Calculated properties

EAM (force field) predicts that Ti7Co6 (space group R-3m) (remark: doubtful: it relaxed to a cell whose proportions differ from the given one's by over 8%) has an elastic modulus C44 of 26.65 GPa, a ν (Hill average) of 0.357, a vL (polycrystal) of 5.705 km s⁻¹, a polycrystalline shear wave velocity of 2.691 km s⁻¹ and a Debye temperature from elastic wave velocities of 370.3 K.
PET-OMat-S (machine-learned potential) gives the hafnium titanium silicide HfTiSi (space group P4/nmm) an elastic modulus C44 of 73.89 GPa and a ν (Hill average) of 0.313.
PET-OMat-S+D3(BJ) (machine-learned potential) predicts that the beryllium sulfide BeS (space group P-3m1) has an elastic modulus C44 of 5.11 GPa and a ν (Hill average) of 0.280.
PET-MAD-S 1.6 (machine-learned potential) gives Ca3MgAg2 (space group P4/mmm) an elastic modulus C44 of 23.53 GPa, a ν (Hill average) of 0.297, a vL (polycrystal) of 3.950 km s⁻¹, a polycrystalline shear wave velocity of 2.122 km s⁻¹ and a Debye temperature from elastic wave velocities of 235.1 K.
EAM (force field) gives the Ti-Ta-Al compound TiTaAl (space group P6_3/mmc) an elastic modulus C44 of 12.13 GPa, a ν (Hill average) of 0.391, a vL (polycrystal) of 4.369 km s⁻¹, a polycrystalline shear wave velocity of 1.848 km s⁻¹ and a Debye temperature from elastic wave velocities of 236.4 K.
PET-MAD-S 1.6 (machine-learned potential) predicts that Br2CsF2Rb (space group I4mm) has an elastic modulus C44 of 4.70 GPa, a ν (Hill average) of 0.327, a vL (polycrystal) of 2.845 km s⁻¹, a polycrystalline shear wave velocity of 1.442 km s⁻¹ and a Debye temperature from elastic wave velocities of 156.6 K.
PET-MAD-S 1.6 (machine-learned potential) gives the francium sodium copper phosphide FrNa2Cu3P2 (space group R-3m) an elastic modulus C44 of 12.79 GPa, a ν (Hill average) of 0.276, a vL (polycrystal) of 3.430 km s⁻¹, a polycrystalline shear wave velocity of 1.908 km s⁻¹ and a Debye temperature from elastic wave velocities of 219.5 K.
SevenNet-0 (machine-learned potential) predicts that AlBi4Cd4Ga3Te4 (space group R3m) has an elastic modulus C44 of 8.61 GPa, a highest zone-center phonon frequency of the computed cell of 246.9 1/cm, a mixing energy relative to CdGaBiTe and CdAlBiTe in the R3m structure of -0.807 meV/atom, a ν (Hill average) of 0.362, a vL (polycrystal) of 2.779 km s⁻¹ and a polycrystalline shear wave velocity of 1.294 km s⁻¹.
PET-MAD-S 1.6 (machine-learned potential) gives the Ti-Pd compound TiPd4 (space group I4/m) an elastic modulus C44 of 84.63 GPa, a ν (Hill average) of 0.341, a vL (polycrystal) of 4.750 km s⁻¹, a polycrystalline shear wave velocity of 2.336 km s⁻¹ and a Debye temperature from elastic wave velocities of 316.7 K.
MACE-MPA-0 (machine-learned potential) gives Nb2CuZn3 (space group P63/mmc) an elastic modulus C44 of 70.71 GPa, a ν (Hill average) of 0.308, a vL (polycrystal) of 5.213 km s⁻¹, a polycrystalline shear wave velocity of 2.747 km s⁻¹ and a Debye temperature from elastic wave velocities of 371.6 K.
EAM (force field) predicts that the Co-Ni-Cu compound Co7NiCu4 (space group P3m1) has an elastic modulus C44 of 52.20 GPa and a ν (Hill average) of 0.321.
MACE-MPA-0 (machine-learned potential) gives the zirconium nickel germanide ZrNi3Ge2 (space group P6_3/mmc) an elastic modulus C44 of 58.08 GPa, a ν (Hill average) of 0.334, a vL (polycrystal) of 5.463 km s⁻¹, a polycrystalline shear wave velocity of 2.728 km s⁻¹ and a Debye temperature from elastic wave velocities of 379.8 K.
MEAM (force field) gives the Co-Cu compound Co8Cu (space group I4/mmm) an elastic modulus C44 of 98.05 GPa, a ν (Hill average) of 0.307, a vL (polycrystal) of 5.846 km s⁻¹, a polycrystalline shear wave velocity of 3.083 km s⁻¹ and a Debye temperature from elastic wave velocities of 458.7 K.
MACE-MPA-0+D3(BJ) (machine-learned potential) gives 3R-S2W an elastic modulus C44 of 7.86 GPa and a ν (Hill average) of 0.243.
BEEF-vdW predicts that the yttrium silver telluride YAgTe2 (space group P-42_1m) has an elastic modulus C44 of 23.55 GPa, a ν (Hill average) of 0.287, a vL (polycrystal) of 3.269 km s⁻¹, a polycrystalline shear wave velocity of 1.788 km s⁻¹ and a Debye temperature from elastic wave velocities of 189.8 K.
PET-OMat-S (machine-learned potential) predicts that the gallium aluminum sulfide GaAlS3 (space group R3c) has an elastic modulus C44 of 27.86 GPa, a highest zone-center phonon frequency of the computed cell of 369.3 1/cm, a ν (Hill average) of 0.315, a vL (polycrystal) of 6.282 km s⁻¹, a polycrystalline shear wave velocity of 3.264 km s⁻¹ and a Debye temperature from elastic wave velocities of 414.1 K.